1. two-step thermal ALD of Ru on Ru(0001), with a Ru(C5H4Et)2 dose followed by a H₂O dose, doses: 10 Pa for 2 s then 100 Pa for 10 s, with 5 s purges: a mean-field microkinetic model on r2SCAN+rVV10//rev-vdW-DF2 (worse than guessing on published processes) (remark: this model missed its lab check; the model has no sink for the precursor's carbon, so any that stays limits growth) lower limit of the ALD temperature window (scanned from 50 to 400 °C) 350 °C
2. Li/Ga co-substituted wurtzite ZnO with cation-site fractions of 4.17% Li and 4.17% Ga, stress-free, one quasi-random Zn44Li2Ga2O48 cell, uniform polarization reversal through the layered hexagonal structure: r2SCAN+rVV10 V/N_cation at the transition state 22.26 Å³, transition-state c/a ratio 1.304, calculated band gap (at the transition state) 1.4 eV
3. glassy InGaZnO₄, Ga atom (neighbours O at 1.81, 1.83 and 1.83 Å; nearest metal Zn at 2.54 Å; 2.81 Å from the defect) with the most spin in its sphere at an O vacancy holding one H (charge 0; as H on metal; the missing O was bonded to 1 Ga and 2 Zn; nearest metals Zn at 1.9 Å, Ga at 1.9 Å, Zn at 2.2 Å, Ga at 2.8 Å and Zn at 2.9 Å): r2SCAN meta-GGA (remark: not checked against measurements; a learned potential made the glass; the structure isn't a minimum in HSE06; this method's Ga and In couplings were 30 to 70% too small in two measured radicals; the isotropic part lacks core polarization; this form is never the stable one in HSE06) isotropic average Tr(A)/3 of the ⁶⁹Ga hyperfine tensor 865 MHz, principal ⁶⁹Ga hyperfine coupling constant of smallest magnitude 798 MHz, principal ⁶⁹Ga hyperfine coupling constant of intermediate magnitude 800 MHz, ⁶⁹Ga hyperfine coupling Azz (largest-magnitude principal value) 998 MHz
4. wurtzite Al₀.₇₅Sc₀.₂₅N(0001) sandwiched between short-circuited B-terminated ZrB₂(0001) electrodes, 8 cation planes thick, ordered alloy with zigzag chains of the rarer cation, AlB2-type ZrB2 strained to fit the film, abrupt single-domain model: PBEsol with a finer k-mesh on r2SCAN+rVV10 geometries (remark: the same calculation in HSE06 missed its lab check) Φn (P pointing away from the interface) 1.43 eV, n-type SBH (polarization into the interface) 2.53 eV, p-type SBH (polarization away from the interface) 2.32 eV, hole SBH at the interface on the head side of the polarization vector 1.22 eV
5. *MoO(NH)Cl → *MoOCl + *NH on β-Mo₂N(001) (Mo/N-terminated): harmonic transition-state theory on r2SCAN+rVV10//rev-vdW-DF2 (remark: the same calculation in rev-vdW-DF2 missed its lab check on barriers) decadic logarithm of the forward rate coefficient in s⁻¹ at 200 °C 3.8, decadic logarithm of the forward rate coefficient in s⁻¹ at 300 °C 5.4, decadic logarithm of the forward rate coefficient in s⁻¹ at 400 °C 6.5, log10 of the reverse rate constant in s⁻¹ at 300 °C, per site at unit coverages 1.9
6. hexagonal wurtzite AlN containing boron on 8.33% of cation sites, arranged as whole columns along [0001], stress-free, Al44B4N48 cell, single domain: DFT (PBEsol) (remark: not checked against measurements) piezoelectric constant e33 1.60 C/m², piezoelectric constant e31 -0.61 C/m², piezoelectric constant e15 -0.29 C/m², effective thin-film piezoelectric coefficient e31,f -1.11 C/m²
7. pyrrole adsorbed on Si(100)-(2×1), with one H on each dimer atom, coverage 0.85 per nm², intact: RPBE-D3//r2SCAN+rVV10 (remark: not checked against measurements) binding energy to the surface (negative if bound) -0.28 eV
8. single-layer Ga₂Se₃ with an α-In₂Se₃-type structure, at +2% biaxial strain, relaxed from a polar start, fourfold metal below and sixfold above: DFT-LDA (remark: not checked against measurements) vacuum-aligned VBM (upper-side vacuum) -6.323 eV, CB edge position vs. top vacuum level -5.462 eV
9. adsorbate-free Mo(110), C atom (bonded to H, 2 C and Mo; one of 6 alike) of intact adsorbed Mo(C6H6)2, coverage 0.89 per nm²: PBEsol ΔSCF on r2SCAN+rVV10 geometries (remark: not checked against measurements; partly dissociated, with a bond stretched by over 18%; at best metastable, as a reacted form is lower) core-level C 1s binding-energy shift (relative to C bonded to H, 2 C and Mo in gaseous Mo(C6H6)2, after adding the adsorbate-free surface's work function) -0.64 eV
10. metal–insulator–metal stack of o-Hf₀.₅Zr₀.₅O₂ and two W(001) contacts, enriched in oxygen by 6.0 atoms per nm², O atom (bonded to 2 W at 2.10 to 2.23 Å and 2 Hf at 2.19 to 2.40 Å; 1.6 Å into the orthorhombic Hf0.5Zr0.5O2 from the electrode's outer plane that the polarization points away from) in a stack: r2SCAN meta-GGA (remark: one small model of the interface; the stack has a lower, rebuilt form) ground-state QTAIM charge of O -1.28 e, core-hole-induced increase in on-site electron occupation for bands within about 1 eV of EF -0.02
11. NH₂/NH-terminated amorphous Si₃N₄ (4.3 NH₂/nm², 4.3 NH/nm²), inhibitor layer of 1,2,4-triazole (bound by triazole + NH2* → C2H2N3* + NH3), 1.16 nm² cell: optB88-vdW//r2SCAN+rVV10 (remark: r2SCAN+rVV10 missed its lab check on layers' densities and losses; one patch of a glass that a learned potential made; the slab has a lower form; this layer may not form) reaction energy per additional molecule on increasing the coverage from 0 to 0.9 nm⁻² -0.57 eV, reaction energy per additional molecule on increasing the coverage from 0.9 to 1.7 nm⁻² -0.45 eV, reaction energy per additional molecule on increasing the coverage from 1.7 to 2.6 nm⁻² -0.18 eV, reaction energy per additional molecule on increasing the coverage from 2.6 to 3.4 nm⁻² -0.04 eV, reaction energy per additional molecule on increasing the coverage from 3.4 to 4.3 nm⁻² 0.04 eV
12. vacancy-compensated Al-doped Hf₀.₅Zr₀.₅O₂ (monoclinic, P21/c) with 12.5% Al on cation sites and 3.12% vacancies on O sites, clamped to the polar phase's (001) plane at -2% biaxial strain, in its own lowest orientation, one quasi-random Hf14Zr14Al4O62 cell: r2SCAN+rVV10 (remark: not checked against measurements) pseudocubic lattice parameter, shortest axis 4.897 Å, intermediate edge length of the pseudocubic cell 5.124 Å, longest pseudocubic lattice parameter 5.290 Å
13. sublimation of crystalline Co₂(CO)₈ as intact molecules, molecular crystal, space group P21/m, 4 formula units per primitive cell: PBE0-D4//rev-vdW-DF2 (remark: the same calculation in rev-vdW-DF2 missed its lab check on differences between like compounds) ΔE_sub (static, no vibrations) 88.7 kJ mol⁻¹, molar enthalpy of sublimation at T = 298 K 83.8 kJ mol⁻¹, D4 term of the sublimation energy excluding zero-point and thermal effects 91.6 kJ mol⁻¹
14. elementary step IrF₅* + * → IrF₄* + F* on Ir(111): harmonic transition-state theory on rev-vdW-DF2 (remark: this method missed its lab check on barriers; further bonds break past the saddle) decadic logarithm of the forward rate coefficient in s⁻¹ at 200 °C 8.4, decadic logarithm of the forward rate coefficient in s⁻¹ at 300 °C 9.2, decadic logarithm of the forward rate coefficient in s⁻¹ at 400 °C 9.8, log10 of the reverse rate constant in s⁻¹ at 300 °C, per site at unit coverages 5.8
15. outward diffusion of N at the Rh(111) surface, the most weakly bound atom of an adsorbed layer of 10.6 N atoms/nm² (6 per cell), with the others left on the surface, from its most stable site 2.15 to 4.3 Å deep to that up to 2.15 Å deep: RPBE on rescaled rev-vdW-DF2 geometries (remark: not checked against measurements) Ea (overall, without ZPE) 0.93 eV
16. TiO₂ with an amorphous structure, one H2 molecule, at one cell's lowest site, centred 2.45 Å from the nearest atom of the undisturbed glass, closest contact H to O 2.14 Å: r2SCAN on r2SCAN+rVV10 geometries (remark: not checked against measurements; a learned potential made the glass) insertion energy (from the gas phase, negative when bound) 0.24 eV